HSE06 on r²SCAN geometries gives an O atom (of a hydroxyl; neighbours Zn at 1.98 Å (which has 4 O), In at 2.15 Å (5 O), In at 2.31 Å (4 O); H at 0.967 Å; 0.97 Å from the defect) at interstitial H (charge -1; as a hydroxyl; nearest metals Zn at 2.5 Å, In at 2.7 Å, In at 2.7 Å, Zn at 3.1 Å and In at 3.3 Å) in amorphous InGaZnO4 of low density (5.24 g/cm³) (remark: such values missed their lab check; a learned potential made the glass; it may ionize in a larger cell; metals trap two of the electrons, and in HSE06 such forms are almost never as stable as charge +1; includes a lasting rearrangement of the glass) a NQCC C_Q for ¹⁷O of -6.70 MHz and a quadrupolar asymmetry parameter η_Q of 0.30.